Simulation summary

## tetragonal La₁₂Y₃Sc (P4/mmm, tetragonal), neutral point defect V_La (site 3 of 5), vs. pure elements, 32 atoms/cell
PBEsol results
formation energy: 1.72 eV

## orthorhombic Sr₂Au₃Zn₄Al (C222, orthorhombic), point defect Ga_Au (5-fold site), 1 out of 9
HSE06 results
remark: doubtful: the cells may differ in a second way, such as a distortion that only some of them made, so their differences needn't come from the stated change
substitution energy: 0.46 eV

## hexagonal PdCd₃ (P6₃/mmc, hexagonal)
PBEsol results
formation energy: -0.23 eV per atom

## tetragonal CrAl₄(1 0 1) slab (I4/m, tetragonal), 12.1 Å slab
PBEsol results
calculated band gap: 0.00 eV